Simulation summary

Q: What does DFT-HSE06 give for the vacancy-scandium pair (VC–ScSi) in 4H-silicon carbide in P6_3mc (4H polytype, charge -2, spin 1/2, on the hexagonal site of C and the quasi-cubic site of Si, about Cs symmetry, nucleus: Si with 4 C at 1.85 to 1.89 Å, 5.25 Å from the atom with the most spin, mean of 2 alike) (remark: the isotropic part lacks core polarization)?
A: The smallest-magnitude principal value of the ²⁹Si hyperfine tensor is -8.89 MHz, the ²⁹Si principal hyperfine coupling constant (intermediate in magnitude) is -9.03 MHz and the ²⁹Si HF tensor principal value A_ii (largest in magnitude) is -12.1 MHz.

Task: estimate the DFT-HSE06 result for the nitrogen-bismuth pair (N_i–Bi_Si) in silicon-I (charge +1, spin 1/2, about Cs symmetry, nucleus: Si with 3 Si at 2.34 Å and 1 Bi at 2.71 Å, 6.0 Å from the atom with the most spin) (remark: sensitive to the k-mesh; the isotropic part lacks core polarization).
Answer: smallest-magnitude principal value of the ²⁹Si hyperfine tensor -48.8 MHz, ²⁹Si principal hyperfine coupling constant (intermediate in magnitude) -49.7 MHz and ²⁹Si HF tensor principal value A_ii (largest in magnitude) -112 MHz